- Lu2Ni3Si5 (space group Ibam), r2SCAN structure, axes c < a < b: r²SCAN + spin-orbit coupling + Boltzmann transport with a constant relaxation time (remark: the same calculation in r2SCAN missed its lab check on Hall coefficients for a constant mean free path) normal Hall coefficient at 295 K (low field along a, negative for n-type conduction) 10.2 ×10⁻¹⁰ m³/C, ordinary Hall coefficient for B ∥ b and ωcτ ≪ 1 at 295 K (RH < 0 for electrons) 9.35 ×10⁻¹⁰ m³/C, low-field ordinary RH (295 K, H ∥ c) 13.4 ×10⁻¹⁰ m³/C, low-field ordinary Hall constant at 295 K, averaged over field directions (positive if hole-like) 11.0 ×10⁻¹⁰ m³/C
- methylated amorphous SiO2 (a model of SiOCH), with 2.8 Si-CH3 and 1.4 OH per nm², carrying the product of O-H* + Ru(C6H6)(chd) → O-Ru(C6H6)(chd·H)*, reaction Ru(C6H6)(chd·H)* + H2 → Ru(chd·H)(H2)* + C6H6 (with further changes of bonds), 1.45 nm² cell: r²SCAN+rVV10 (remark: not checked against measurements; a lower path may exist; one patch of a glass that a learned potential made; the slab may have a lower form) activation barrier from the adsorbed state 1.22 eV, ΔETS (vs. separated reactants) 1.15 eV
- polar orthorhombic HfO2 with Ti substituting for 12.5% of the cations, (111) film at +2% biaxial strain, one quasi-random Hf28Ti4O64 cell: r²SCAN+rVV10 (remark: not checked against measurements) a lattice parameter 5.292 Å, unit-cell edge b 5.008 Å, lattice constant c 5.048 Å
- additional molybdenum atom in the amorphous Si2N2O matrix, mean over cells' lowest sites: PBEsol on r²SCAN geometries (remark: not checked against measurements; a learned potential made the glass; the guest binds to a flaw of the glass in some cells; this method may prefer other sites; inside a band) (+2/+3) thermodynamic transition level above the valence band edge -0.33 eV
- clean MgO(100), Si atom (bonded to 3 C and Cl) of intact adsorbed SiMe3Cl, coverage 0.71 per nm²: PBEsol ΔSCF on r²SCAN+rVV10 geometries (remark: not checked against measurements; at best metastable, as a reacted form is lower) Si 2p3/2 CLS (ref.: Si bonded to 3 C and 1 Cl in gas-phase TMSCl) -0.52 eV
- methylated silica glass (SiCOH) with three Si atoms for every two methyl groups (simulation cell Si27C18O45H54), reaction Si-O + HCl → Si-Cl + H-O of one molecule with one Si-O bond, at the bond with the lowest transition state found: r²SCAN+rVV10 (remark: barely checked against measurements; the glass is a bond-switching model; probably about 0.2 eV too low, to judge by coupled cluster on molecules) ETS − E(lowest state of the molecule beside the bond) 0.98 eV
- one Na adatom on free-standing graphene with an alternating N,O rim-substituted divacancy (4 substituted sites): r²SCAN+rVV10 (remark: this method missed its lab check) binding energy at the global-minimum site with respect to the free atom, positive if bound 2.73 eV, transition-state energy relative to the isolated atom, for passage through the sheet -1.65 eV, most favorable site energy measured from bulk sodium -1.60 eV, energy at the through-sheet saddle point with respect to bulk sodium -0.52 eV, energy relative to an adatom on the pristine sheet at its deepest site -1.81 eV, energy of the penetration transition state referenced to the adatom on the pristine sheet -0.72 eV
- gaseous MoCl3(PMe3)2, name: trichlorobis(trimethylphosphine)molybdenum: ωB97M-V without VV10//ωB97X-D3(BJ) dipole moment 8.36 D
- TiAl3 (space group I4/mmm), vacancy-mediated migration of Zn, on Al's site, paired with a vacancy of Al: DFT-r2SCAN Bader charge on Zn at the saddle point -0.84 e, local magnetic moment on Zn in the transition state 0.0 μB, V_rel (saddle point) -1.9 Å^3, shortest Zn–Al separation in the transition-state geometry 2.64 Å, shortest Zn–Ti separation in the transition-state geometry 2.86 Å
- B2 ScRu (space group Pm-3m): DFT-PBEsol unit-cell parameter a 3.167 Å; vs observed: a = 3.203 Å (CsCl type)
- N_O defect in a-In-Ga-Zn-O with a cation ratio of In:Ga:Zn = 2:1:1, at an O site originally bonded to Ga at 1.84 Å, Zn at 1.86 Å, In at 2.14 Å: DFT-r2SCAN (remark: a learned potential made the glass; not checked against measurements, and a related check on crystals missed; a single hole may be bound too weakly; one site in one model; includes a lasting rearrangement of the glass) effective correlation energy U -0.43 eV
- surface reaction C2H5* + O* ⟶ C2H4* + OH* on the Ir(211) slab: harmonic transition-state theory on optB88-vdW//rev-vdW-DF2 (remark: the same calculation in rev-vdW-DF2 missed its lab check on barriers) base-10 logarithm of the per-site forward rate constant in s⁻¹ at 200 °C and unit coverages -2.1, base-10 logarithm of the per-site forward rate constant in s⁻¹ at 300 °C and unit coverages 0.5, base-10 logarithm of the per-site forward rate constant in s⁻¹ at 400 °C and unit coverages 2.3, 300 °C reverse rate constant per site at unit coverages, log10(k/s⁻¹) -2.7
- orthorhombic antipolar HfO2 (space group No. 61, Pbca) containing magnesium on 6.25% of its cation sites and charge-balancing oxygen vacancies on 3.12% of its O sites, stress-free, one quasi-random Hf30Mg2O62 cell: r²SCAN+rVV10 (remark: not checked against measurements) shortest pseudocubic lattice parameter 4.995 Å, intermediate pseudo-cubic cell parameter 5.059 Å, long-axis lattice parameter of the pseudocubic cell 5.193 Å
- gas-phase dissociative electron attachment e⁻ + SiMeCl → SiCl⁻ + CH3: CCSD(T)//ωB97X-D3(BJ) (remark: not checked against measurements) thermodynamic threshold (T = 0 K) 1.88 eV
- single gas-phase pair of neutral Ag and La atoms, lowest electronic state found, head-on collision, by centre-of-mass energy: scalar-relativistic MP2 (remark: not checked against measurements; less sure, as one determinant describes the pair poorly) closest-approach distance at 3 eV 1.974 Å, closest-approach distance at 10 eV 1.747 Å, closest-approach distance at 30 eV 1.499 Å
- B2 RuAl (space group Pm-3m), P replacing Al (PAl): DFT-PBEsol (remark: not checked against measurements) relaxation volume ΔV_rel -3.1 Å^3, strain derivative of the formation energy under tensile biaxial strain in the (001) plane 45 meV/%, ∂E_form/∂ε for [100] uniaxial loading with free lateral relaxation, tensile strain positive 15 meV/%